According to r²SCAN+rVV10, V3Ni2 (I4/mmm, no. 139) (uniaxial strain ∥ [001]: +2%) has a D(E) averaged from about 0.2 eV below to about 0.2 eV above EF of 0.846 states/eV per atom, an energy relative to the unstrained structure of 4.569 meV atom⁻¹ and a tension-positive uniaxial stress of 6.119 GPa.
According to HSE, CaLaIrGa (Amm2, no. 38) has a cell volume per atom of 25.0 Å^3/atom.